Compound & System & Method & Remark & Molecular adsorption energy (negative if bound) [eV] \\
\hline
amorphous SiO2 with 4.1 OH per nm² & MoO2Cl2 adsorbed on a full inhibitor layer of pyridine (bound by pyridine → pyridine*; 2.1 per nm²), less one molecule per cell,, 1.45 nm² cell & optB88-vdW//r²SCAN+rVV10 & not checked against measurements; one patch of a glass that a learned potential made; the slab has a lower form & -1.21 \\